compound & symmetry & case & functional & remark & result \\
\hline
diamond cubic elemental silicon & - & Co$_{\mathrm{Si}}$ center & r2SCAN & - & distance from the Co atom to its nearest neighbour, Si (charge +1) 2.27 Å; displacement of the Co atom from the lattice site (charge +1) 0.09 Å; distance from the Co atom to its nearest neighbour, Si (charge 0) 2.24 Å; displacement of the Co atom from the lattice site (charge 0) 0.05 Å \\
a free-standing (011) film of 4 cation layers cut from polar orthorhombic (Pca21) ZrO2 & - & polar axis c, with 1 × (OH⁻ added on the positive face and H⁺ added on the negative face) per 38 Å² cell & r2SCAN+rVV10 & not checked against measurements; sensitive to the arrangement of H; the k-mesh can miss a band edge & ionisation energy (polarization's positive face) 6.99 eV; ionisation energy (polarization's negative face) 5.95 eV; electron affinity (polarization's positive face) 2.97 eV; electron affinity (polarization's negative face) 1.92 eV; calculated band gap (counting any surface states) 4.02 eV \\
reaction MoCl$_4$* + Si* → MoCl$_3$* + SiCl* on the Mo(111) surface & - & - & optB88-vdW//rev-vdW-DF2 & this method puts whole depositions too far uphill & reaction energy (each species adsorbed separately) -0.70 eV \\
the gas-phase reaction WO2Cl → WOCl + O & - & - & RPBE//PBE0-D3(BJ) & not checked against measurements & reaction enthalpy at 298 K 696.9 kJ/mol \\
HfCp2Cl2 adsorbed on bare α-MoO3(010) & - & coverage 0.77 per nm², intact & RPBE-D3//r2SCAN+rVV10 & not checked against measurements; the gap nearly closes, so it's sensitive to the cell and method & adsorption energy (negative if bound) -0.52 eV \\
Y$_2$Ni$_2$In & P4/mbm & cell and coordinates from the r²SCAN meta-GGA & LAK + Boltzmann transport with a constant mean free path & the same calculation in r2SCAN missed its lab check & apparent carrier density from the size of the mean Hall coefficient at 295 K 12.7 ×10²² cm⁻³; Hall mobility at 295 K per nm of mean free path 0.314 cm²/(V s) \\
ScCl$_3$(ads) on Al$_3$Sc(111) with Al/Sc termination & - & - & RPBE//rev-vdW-DF2 & the same calculation in rev-vdW-DF2 missed its lab check & adsorption energy (negative if bound) -1.82 eV; formation energy (against Sc(s), HCl(g) and H2(g)) -6.21 eV \\
CHCHCHC* → CHCHCC* + H* on the Al-terminated Al$_3$Ti(110) surface & - & - & rev-vdW-DF2 & not checked against measurements & reaction energy (each species adsorbed separately) 0.63 eV \\